First-principles data

Task: estimate the r²SCAN result for Y3GeN (space group Cmcm).
Answer: bulk modulus B0 94 GPa

Task: estimate the r²SCAN result for Zr3Ta2Ga3 (space group P63/mcm).
Answer: C_abs/V of a small sphere in water (400–700 nm) 14 μm²/μm³ and C_abs/V of a small sphere in water (700–1350 nm) 4.2 μm²/μm³

Q: What does r2SCAN shifted to the HSE06 gap + SOC give for BaH2At (space group Fmmm, #69)?
A: The refractive index in the long-wavelength limit is 2.03, the clamped-ion dielectric permittivity ε(∞) is 4.13, the refractive index at 589 nm is 2.13, the Δn(λ → ∞) is 0.059, the birefringence at a wavelength of 589 nm is 0.054 and the νd is 15.

Task: estimate the r²SCAN result for Sc3Zn9Al2 (space group Immm, #71).
Answer: shortest Zn–Zn distance 2.42 Å, Zn–Al nearest-neighbor distance 2.53 Å and Sc–Zn nearest-neighbor distance 2.89 Å

Q: What does r²SCAN give for HfMnGa5 (space group P4/mmm)?
A: The ⟨V_Bader⟩(Hf) is 14.9 Å3, the ⟨V_Bader⟩(Mn) is 12.4 Å3 and the ⟨V_Bader⟩(Ga) is 17.6 Å3.

Task: estimate the r2SCAN+U result for Na2MgMnCl6 (space group R3, #146).
Answer: hole effective mass in the ab plane 31 m_e

Task: estimate the HSE result for PbInS2Cl (space group P21/m).
Answer: calculated band gap Eg 2.31 eV

Task: estimate the r²SCAN result for Zr4IrPt (space group P4/mcc, #124).
Answer: C_abs/V of a small sphere in water (400–700 nm) 15 μm²/μm³ and C_abs/V of a small sphere in water (700–1350 nm) 4.4 μm²/μm³